{"compound": "MgAl2Si2", "system": "slab cut parallel to the (11-20) plane, with a thickness of about 8 Å, orientation given in the ordered crystal's own axes", "method": "DFT (PBEsol)", "E_vac − EF [eV]": 4.28}
{"compound": "ReFe3 (0001)", "space_group": "P6_3/mmc, #194", "system": "6.1 Å thin film", "method": "DFT (PBEsol)", "remark": "doubtful", "E_vac − EF [eV]": 5.02}
{"compound": "CoB (100)", "space_group": "Pnma, #62", "system": "12.9 Å thin film", "method": "BLYP", "E_vac − EF [eV]": 4.16}
{"compound": "CeAgCuGe2", "space_group": "I-4m2", "system": "(100) surface, 4.2 Å film", "method": "DFT (PBEsol)", "remark": "doubtful", "E_vac − EF [eV]": 3.83}
{"compound": "PtNiSiGe", "space_group": "P21", "system": "(001) surface, 14.1 Å film", "method": "r2SCAN meta-GGA", "E_vac − EF [eV]": 4.87}
{"compound": "HfTiGe2Si2", "space_group": "F222", "system": "(110) surface, 6.5 Å film", "method": "DFT (PBEsol)", "E_vac − EF [eV]": 4.63}
{"compound": "WNbSi4", "space_group": "I41/amd", "system": "(001) surface, 12.0 Å film", "method": "DFT (PBE)", "E_vac − EF [eV]": 4.28}
{"compound": "Co3Al4 (010)", "space_group": "Cm, #8", "system": "6.8 Å thin film", "method": "DFT (PBEsol)", "E_vac − EF [eV]": 4.15}
{"compound": "B20 RuGe (001)", "space_group": "P2_13, #198", "system": "9.6 Å thin film", "method": "DFT (PBE)", "E_vac − EF [eV]": 4.59}
{"compound": "MnFeGaBi (100)", "space_group": "Pmn2_1, #31", "system": "6.2 Å thin film", "method": "DFT (PBE)", "E_vac − EF [eV]": 4.17}
{"compound": "HfZrCN (11-20)", "space_group": "R3m, #160", "system": "6.5 Å thin film", "method": "r2SCAN meta-GGA", "E_vac − EF [eV]": 3.26}
{"compound": "HfZr2TaS8", "space_group": "P2, #3", "system": "2D sheet, 2 layers thick", "method": "r²SCAN+D3(BJ)", "E_vac − EF [eV]": 5.34}
{"compound": "Bi4S3Te3", "system": "As substituting for S (3-fold site) in a sheet, 1 in 6", "method": "DFT (PBE)", "remark": "doubtful", "E_vac − EF [eV]": 5.68}
{"compound": "CuO (101)", "space_group": "P4_2/mmc, #131", "system": "10.1 Å thin film", "method": "PBE+D3(BJ)", "E_vac − EF [eV]": 4.98, "experimental value": "CuO (tenorite, C2/c): work function 5.3 eV"}
{"compound": "Sr", "system": "slab cut parallel to the (311) plane, approximately 8 Å thick, with Pb on the outermost Sr sites", "method": "DFT (PBE)", "E_vac − EF [eV]": 2.71}
{"compound": "beta1-Ni3Si (111)", "system": "10.1 Å thin film", "method": "DFT (PBEsol)", "E_vac − EF [eV]": 5.10}